[optB88-vdW//r2SCAN+rVV10] OH-terminated amorphous HfO2 (6.7 OH nm⁻²), H2O adsorbed on a full inhibitor layer of trimethoxy(propyl)silane (bound by Si(nPr)(OMe)3 + H* → SiC5H13O2* + CH4O; 2.5 per nm²), A = 1.19 nm² per cell (remark: r2SCAN+rVV10 missed its lab check on layers' densities and losses; one patch of a glass that a learned potential made): non-dissociative adsorption energy (negative if bound) = -0.63 eV
[r2SCAN+rVV10//rev-vdW-DF2] dissociation of adsorbed SiF2CH3 into SiFCH3* and F* on Si-terminated Mo3Si(110) (remark: not checked against measurements): reaction energy with each species adsorbed separately = 0.20 eV
[r2SCAN] GaN (P63mc), wurtzite structure, in shear on (10-11) along [-12-10], other stresses relaxed (remark: on a k-mesh that may miss the band edges): calculated E_g at 0% strain in shear = 2.31 eV, calculated E_g at 1.4% strain in shear = 2.27 eV, calculated E_g at 3.5% strain in shear = 2.20 eV, calculated E_g at 7% strain in shear = 2.08 eV, calculated E_g at 10.5% strain in shear = 1.94 eV, calculated E_g at 14% strain in shear = 1.80 eV
[LAK on r2SCAN geometries] amorphous phase of In-Ga-Zn-O with 1:1:2 cation stoichiometry, O atom (bonded to 1 Ga and 2 Zn; 3.86 Å from the defect) at an O vacancy holding two H (charge +2; as one H on metal and a hydroxyl; the missing O was bonded to 2 In and 2 Zn; nearest metals Zn at 1.8 Å, In at 2.1 Å, In at 2.4 Å, Zn at 3.0 Å and Ga at 3.4 Å) (remark: such values missed their lab check; a learned potential made the glass): C_Q(¹⁷O) = 4.20 MHz
[r2SCAN] ruthenium (Fm-3m), [111] tensile deformation with full transverse and shear relaxation: length of the most stretched Ru–Ru bond at 0% tensile strain = 2.676 Å, length of the most stretched Ru–Ru bond at 1% tensile strain = 2.692 Å, length of the most stretched Ru–Ru bond at 2.5% tensile strain = 2.717 Å
[PBEsol + dilute-defect thermodynamics] calcium disilicide (R-3m), 0.2 at.% Ca-rich (remark: the same calculation in r2SCAN missed its lab check on diffusion in compounds; a lower path may exist; may not be converged with the cell's size): Q_eff ∥ c (300 °C, Ca antisite-vacancy pair, formation + migration) = 4.11 eV
[r2SCAN] rutile germanium dioxide (P42/mnm), complex formed by N at the O position and F at the O position (N_O–F_O), charge 0, atom: Ge with 1 N at 1.81 Å, 4 O at 1.82 to 1.92 Å and 1 F at 2.08 Å, 1.8 Å from the defect: ground-state partial charge on germanium from Bader analysis = 2.50 e, change in Ge Bader charge relative to the perfect crystal = -0.08 e
[scalar-relativistic ωB97M-V] an isolated pair of neutral Zn and Te atoms, lowest electronic state found, head-on collision, by centre-of-mass energy (remark: not checked against measurements): minimum internuclear distance at a collision energy of 1 eV = 1.951 Å, minimum internuclear distance at a collision energy of 3 eV = 1.824 Å, minimum internuclear distance at a collision energy of 10 eV = 1.612 Å, minimum internuclear distance at a collision energy of 30 eV = 1.375 Å, minimum internuclear distance at a collision energy of 100 eV = 1.108 Å, minimum internuclear distance at a collision energy of 300 eV = 0.882 Å
[ωB97X-D3(BJ)] gaseous NbO(OH)3⁺, doublet, cation of: trihydroxooxoniobium: net atomic charge of niobium in the Hirshfeld scheme = 1.23 e, Hirshfeld charge of the monatomic O ligand on the Nb center = -0.13 e, least positive Hirshfeld partial charge on a hydroxide ligand = -0.05 e, highest sum of O and H Hirshfeld charges within one hydroxo ligand = -0.03 e, Hirshfeld spin density on Nb = 0.01, Hirshfeld atomic spin population of the lone oxygen atom on the central niobium = 0.92
[HSE06] α-quartz silica, Sn at the Si position (Sn_Si), charge -1, spin 1/2, about C1 symmetry, nucleus: O with 2 Si at 1.60 to 1.64 Å, 3.31 Å from the atom with the most spin (remark: a lower, rearranged state exists): isotropic hyperfine parameter a for ¹⁷O = -16.1 MHz, electron–nuclear dipolar coupling constant T for ¹⁷O (A∥ = A_iso + 2T) = -1.27 MHz, nuclear quadrupole coupling constant of ¹⁷O = -5.53 MHz, nuclear quadrupole coupling asymmetry η = 0.18, spin-up minus spin-down electron count in the atom's Voronoi cell = 0.028 electrons, l = 0 projected spin population in the atom's PAW sphere = 0.002 electrons
[B2GP-PLYP-D3(BJ)//ωB97X-D3(BJ)] the gas-phase dissociative ionization e⁻ + RuH(CO)4 → RuH(CO)3 + CO⁺ + 2 e⁻ (remark: not checked against measurements): thermodynamic threshold energy at 0 K = 15.64 eV
[HSE06 on r2SCAN geometries] amorphous Ga2O3, O atom (neighbours Ga at 1.95 Å (which has 4 O), Ga at 1.95 Å (3 O), Ga at 1.96 Å (5 O); 2.04 Å from the defect) at an O vacancy holding one H (charge -1; as H on metal; the missing O was bonded to 3 Ga; nearest metals Ga at 1.7 Å, Ga at 1.8 Å, Ga at 2.5 Å, Ga at 3.0 Å and Ga at 3.7 Å) (remark: such values missed their lab check; a learned potential made the glass; metals trap two of the electrons, and in HSE06 such forms are almost never as stable as charge +1): C_Q(¹⁷O) = 6.48 MHz, asymmetry parameter of the nuclear quadrupole interaction = 0.37
[r2SCAN+rVV10] VCp2 adsorbed on hydroxylated α-Al2O3(0001), with 15.3 bridging OH per nm², adsorbed without dissociation, 0.73/nm²: net QTAIM charge of the adsorbate = 0.00 e, VL shift upon adsorption = 0.09 eV, unsigned net spin moment of the adsorbate by Hirshfeld population analysis = 3.02 μB
[r2SCAN+rVV10] BuPO3H2 adsorbed on amorphous Si2N2O with 1.7 NH2, 3.4 OH and 3.4 NH per nm², adsorbed without dissociation, 0.85/nm² (remark: one small patch, and a learned potential made the glass; the surface is metastable, as it has a lower form): net QTAIM charge of the adsorbate = -0.02 e, VL shift upon adsorption = -0.29 eV
[r2SCAN+rVV10] h-boron nitride, interstitial Al atom (Al_i) (remark: this charge state isn't settled): Bader charge of the Al atom in charge state -2 = 2.28 e
[r2SCAN + transition-state theory with r2SCAN vibrations] Al8Mo3 (C2/m), Mo vacancy (V_Mo), angle between the a and c axes of 101° (remark: this method missed its lab check on diffusion in compounds; a lower path may exist; uses lower magnetic states in which it wasn't relaxed): lg D of the migrating defect in the [001] direction (c axis), D in cm² s⁻¹, 300 °C = -38.4
[harmonic transition-state theory on rev-vdW-DF2] reaction Ti(CH3CH(CH3)O)N* → TiN* + CH3CH(CH3)O* on N/Ti-terminated TiN(100) (remark: this method missed its lab check on barriers): log10 of the forward rate constant in s⁻¹ at 200 °C = -4.2, log10 of the forward rate constant in s⁻¹ at 300 °C = -1.3, log10 of the forward rate constant in s⁻¹ at 400 °C = 0.8, log10 k_b (s⁻¹ per site, unit coverages) at 300 °C = 8.4
[r2SCAN+rVV10 on rescaled r2SCAN geometries] gold (Fm-3m), bound vacancy–hydrogen pair (remark: not checked against measurements): log₁₀(N_vac/N_host) for a trapped H fraction of 0.5 at T = 100 °C = -5.0, log₁₀(N_vac/N_host) for a trapped H fraction of 0.5 at T = 400 °C = -2.8, log₁₀(N_vac/N_host) for a trapped H fraction of 0.5 at T = 800 °C = -1.7
[r2SCAN+rVV10 with HSE06 band edges] cristobalite-like germanium diselenide (I-42d), C at the Ge position (C_Ge) (remark: the carriers may be the host's own): zero-phonon transition energy for hole capture by the q = -2 defect = 1.78 eV, Franck–Condon shift for hole capture at charge -2 = 0.49 eV, ⟨ħω⟩ (h⁺ capture, initial q = -2) = 16 meV, ΔE_b (classical, nonradiative hole capture, q = -2) = 0.83 eV, luminescence band width at 300 K for capture of a hole by the defect with charge -2 = 0.38 eV
[PBEsol] ZrO2 in the polar orthorhombic Pca2_1 phase, (001)-oriented film, ε = +3% (biaxial), monodomain, x1 along the long cell axis, x3 along P referenced to fluorite (remark: not checked against measurements): elastic tensor component C44 = 75 GPa, elastic tensor component C55 = 51 GPa, elastic tensor component C66 = 82 GPa
[r2SCAN] amorphous InGaZnO4, In atom (bonded to 6 O; 3.40 Å from the defect) at interstitial H (charge -1; as a hydroxyl; nearest metals Zn at 2.3 Å, Ga at 2.3 Å, In at 2.6 Å, Ga at 2.7 Å and Ga at 3.2 Å) (remark: such values missed their lab check, which had only other elements; a learned potential made the glass; it may ionize in a larger cell; metals trap two of the electrons, and in HSE06 such forms are almost never as stable as charge +1; includes a lasting rearrangement of the glass): ¹¹⁵In NMR quadrupolar coupling parameter C_Q = 243 MHz, asymmetry parameter of the nuclear quadrupole interaction = 0.76
[r2SCAN+rVV10] Gd/Ta co-doped orthorhombic Pbcn Hf0.5Zr0.5O2 with 6.25% Gd and 6.25% Ta on the cation sites, 0 GPa, Hf14Zr14Gd2Ta2O64 quasirandom supercell, single configuration (remark: not checked against measurements): shortest pseudocubic lattice parameter = 4.986 Å, median of the three pseudocubic lattice parameters = 5.197 Å, longest edge of the pseudocubic cell = 5.670 Å
[DD-RSH-CAM] CuAu-ordered GaAlAs2, Cu at the Al position (Cu_Al), alloy with ordered site occupancies: nearest-neighbour distance d_NN of Cu (neighbour: As), charge 0 = 2.42 Å, magnitude of the Cu displacement from its lattice site for defect charge 0 = 0.05 Å, nearest-neighbour distance d_NN of Cu (neighbour: As), charge -1 = 2.42 Å, magnitude of the Cu displacement from its lattice site for defect charge -1 = 0.01 Å, nearest-neighbour distance d_NN of Cu (neighbour: As), charge -2 = 2.39 Å, magnitude of the Cu displacement from its lattice site for defect charge -2 = 0.01 Å
[DD-PBE0 on HSE06 geometries] 4H-silicon carbide (P63mc), Mn at the Si position (Mn_Si), 4H polytype, charge -1, spin 2, on the quasi-cubic site of Si, about Cs symmetry, nucleus: C with 3 Si at 1.83 to 1.87 Å and 1 Mn at 2.01 Å, 2.01 Å from the atom with the most spin: A_iso(¹³C) = -9.04 MHz, b(¹³C) (where A∥ = a + 2b) = -1.32 MHz, spin-up minus spin-down electron count in the atom's Voronoi cell = -0.019 electrons
[PBE0-D3(BJ)/SMD//B3LYP-D4] the aqueous cleavage of the Si-O bond of SiF3-OSi(OH)3 (a cluster model of SiO2) by water (helped by H3PO4), 3 further explicit waters, etchant at 1 mol/L, associative path (remark: this method missed its lab check): G(product complex) − G(separated reactants) at 25 °C = 16.8 kJ mol⁻¹
[HSE06//r2SCAN+rVV10] free monolayer of MoS2 (remark: a thin slab's edges, which may be those of its other face): valence band edge energy on the absolute vacuum scale = -6.38 eV, conduction band edge position with respect to the vacuum level = -4.23 eV
[scalar-relativistic Hartree-Fock] isolated neutral Li–Br atom pair, lowest electronic state found, relative to the separated-atom limit (remark: not checked against measurements): interaction potential at an internuclear distance of 1.4 Å = 4.019 eV, interaction potential at an internuclear distance of 1.5 Å = 1.454 eV, interaction potential at an internuclear distance of 1.6 Å = -0.324 eV, interaction potential at an internuclear distance of 1.8 Å = -2.317 eV
[ωB97X-D3(BJ)] gas-phase ligand-exchange reaction TiCl4 + Al(CH3)3 → Ti(CH3)Cl3 + Al(CH3)2Cl: singlet TS entropy with respect to the isolated reactants (step 2 of 2, 298 K, 1 bar) = -171.2 J/(mol K), ZPE correction to the TS enthalpy relative to the isolated reactants (singlet surface, step 2 of 2) = 5.4 kJ mol⁻¹
[r2SCAN] P at the Rh(111)/TaN(0001) coincidence interface with Ta-terminated WC-type TaN, substitutional at the most loosely packed Rh site, 1.00 nm² per solute, 16:13 supercell matching, rotation 13.9°, in-plane strain in TaN of 1.5% and 1.5% (remark: not checked against measurements; an idealized interface, with no sites tried inside the TaN): energy of the segregated solute minus that of the solute on a substitutional site in bulk Rh = -0.38 eV
[r2SCAN+rVV10] AlCl3 adsorbed on bare wurtzite ZnO(10-10), coverage 0.75 per nm², intact (remark: not checked against measurements; counts from the monomer, though the vapour can be largely dimers): electronic adsorption energy ΔE_ads, exothermic negative = -3.75 eV
[rev-vdW-DF2//r2SCAN+rVV10] bare InP (001) slab with a mixed-dimer 2×4 reconstruction, reaction CBr4(g) → CBr3* + Br* (dissociative adsorption; CBr3 goes to the In atom and Br to the P atom) at the two atoms of one dimer (bare In and bare P), A = 2.77 nm² per surface cell (remark: r2SCAN+rVV10 missed its lab check on barriers): E_a from the adsorbed state = 0.59 eV, E_TS relative to separated reactants = -0.08 eV, backward reaction barrier = 1.13 eV
[ωB97M-V/SMD//B3LYP-D4 with no outer waters] the aqueous conversion of [Ce(HPO4)(H2O)8]⁺ (tricapped trigonal prismatic, doublet, ligand bound by 1 phosphoryl O, protonated at phosphoryl O) to [Ce(HPO4)(H2O)6]⁺ (capped trigonal prismatic, doublet, ligand bound by 1 phosphoryl O, protonated at phosphoryl O), balanced by liquid water; ligand, in any protonation state: phosphate (remark: not checked against measurements): standard Gibbs energy change (ΔG°, 25 °C) = 11.0 kJ mol⁻¹